LiMgH3 [R3c], (10-14) surface | r2SCAN meta-GGA | surface energy: 0.73 J/m2
AlYCO (011̄2) surface [R3̄m, No. 166] | r2SCAN meta-GGA | surface energy: 1.29 J/m2
cubic Laves phase Cr₂Hf | OFR2 | volume: 14.4 Å³/atom
ScI₂Br [C2/m, No. 12] | r2SCAN+rVV10 | volume: 36.2 Å³/atom
CuAu-I-type IrMn (1 0 1) surface | r2SCAN meta-GGA | work function: 4.90 eV
CrV₈ (3 0 1) surface [I4/mmm, No. 139] | r2SCAN meta-GGA | work function: 4.81 eV
IrCaF₆ [R3̄, No. 148] | r2SCAN+rVV10 | formation energy: -2.65 eV/atom
ordered ZnSiAs₁.₅P₀.₅ (3 0 1̄) surface [C2, No. 5] | r2SCAN meta-GGA | surface energy: 0.85 J/m2
Sc₄BiTe₃ (0 0 1) surface [I4/mmm, No. 139] | r2SCAN+rVV10 | surface energy: 0.52 J/m2
BeMgTe₂ [I4̄2d, No. 122] | diffusion Monte Carlo on cohesion (with LDA's fixed nodes, against r2SCAN) | correction by diffusion Monte Carlo to the cohesive energy: -0.06 eV per atom
GaSiO₃ [P3̄1m, No. 162] | r2SCAN meta-GGA | electronic permittivity by r2SCAN: 3.30
double perovskite MnNiTb₂O₆ | r2SCAN+U | density: 8.03 g/cm³ | energy above competing phases: -49 meV/atom